Q: What does DFT-r2SCAN give for BaCrF5 (P212121)?
A: The maximum local spin moment is 2.860 μ_B.

Q: What does DFT-PBE give for Ba2Mn2Sb3Bi (I4mm) (+1.5% biaxial strain parallel to (001))?
A: The atomic volume is 31.8 Å³ per atom.

Q: What does DFT-PBE give for Co2PdNiAs2 (P-62m) (remark: doubtful)?
A: The D(E) averaged from about 0.4 eV below to about 0.4 eV above E_F is 0.710 states/eV per atom.

Q: What does DFT-r2SCAN give for a two-dimensional crystal of AlGaCdS4?
A: The D(E) averaged from about 0.2 eV below to about 0.2 eV above E_F is 0.242 states/eV per atom.

Q: What does DFT (LDA) give for SnSiGe2 (P3m1) (-1.6% biaxial strain parallel to (0001))?
A: The atomic volume is 23.9 Å³ per atom.

Q: What does DFT-r2SCAN give for In6P5As (Cm)?
A: The atomic volume is 26.2 Å³ per atom.

Q: What does PBE+D3(BJ) give for CdSnO2 (I4mm)?
A: The frequency of the lowest Γ-point optical mode (negative values denote imaginary frequencies) is 116.6 cm⁻¹.

Q: What does SevenNet-l3i5 (machine-learned potential) give for Ba2SrTi3O9 (Cmmm) (-2.4% [100] uniaxial strain)?
A: The strain energy is 6.052 meV atom⁻¹ and the axial stress under uniaxial loading (tensile positive) is -6.348 GPa.

Q: What does vdW-DF-cx give for TaCoIr (Imma)?
A: The D(E) averaged from about 0.2 eV below to about 0.2 eV above E_F is 1.412 states/eV per atom.

Task: estimate the DFT-PBE result for CdCo2O3 (C2/m) (+1% biaxial strain in the (001) plane).
Answer: longest Cd bond length in the first coordination shell 2.385 angstrom and (001) out-of-plane strain -1.161 %

Task: estimate the DFT-PBE result for hexagonal Laves phase TaFe2.
Answer: magnetic moment per atom 0.71 μ_B/atom

Q: What does DFT-PBE give for FeNiB2 (I-4m2) (-4.5% biaxial strain in the (110) plane)?
A: The D(E) averaged from about 0.2 eV below to about 0.2 eV above E_F is 0.531 states/eV per atom, the spin polarisation of the electronic states near the Fermi level is -53.34 % and the maximum local spin moment is 0.973 μ_B.

Q: What does DFT-PBEsol give for VMn2 (P-3m1)?
A: The electronic density of states at the Fermi level N(E_F) is 1.197 states/eV per atom and the average Fermi velocity is 3.251 10⁵ m/s.

Q: What does DFT-PBE give for Ga3AlP4 (Pmm2) (-3% [001] uniaxial strain)?
A: The electron effective mass is 0.32 m_0.

Task: estimate the DFT-PBE result for CaAl2HfO6 (Imm2) (4 GPa).
Answer: directional harmonic mean hole mass ⟨1/m_h*⟩⁻¹ 1.176 m_0

Q: What does PBE+D3 give for zinc-blende ZnTe (+2.25% (001) biaxial strain, out-of-plane dimension fixed)?
A: The theoretical energy band gap is 1.01 eV.
Experiment gives unstrained ZnTe (cubic, F-43m) a band gap of 2.26 eV (300 K).

Q: What does DFT (LDA) give for CdZnS2 (P3m1)?
A: The electron effective mass is 0.14 m_0.

Q: What does DFT-PBEsol give for Sr2HfZrO6 (P4/mmm) (6 GPa)?
A: The a-axis length is 4.070 angstrom, the cell length c is 8.141 angstrom, the crystal density is 6.662 g/cm^3, the nearest-neighbor distance averaged over all atoms is 2.198 angstrom, the min. Zr–1NN distance is 2.035 angstrom and the longest Zr bond length in the first coordination shell is 2.048 angstrom.

Task: estimate the DFT-r2SCAN result for TiMoSi4 (P21/m).
Answer: average Mo-site bond length (10 nearest neighbors) 2.666 angstrom

Q: What does DFT-r2SCAN give for a two-dimensional crystal of InGaSe2 (uniaxial ε = +3.2% along the shortest lattice translation) (remark: doubtful)?
A: The IP is 6.07 eV.

Task: estimate the SCAN result for CrTiCN (R3m).
Answer: D(E) averaged from about 0.2 eV below to about 0.2 eV above E_F 0.346 states/eV per atom, average Fermi velocity 4.004 10⁵ m/s, spin polarisation of the electronic states near the Fermi level 46.98 % and maximum local spin moment 2.422 μ_B

Q: What does PW91 give for mercuric sulfate (HgSO4) (Pmn21)?
A: The electron effective mass is 0.37 m_0.

Task: estimate the DFT-PBEsol result for SnSiO4 (Cmmm).
Answer: static k value 12.9

Task: estimate the PBE+U result for CsV3SbO9 (Pmn21).
Answer: theoretical band gap on the k-point mesh, which may exceed the true gap (0 if below 0.1 eV) 1.43 eV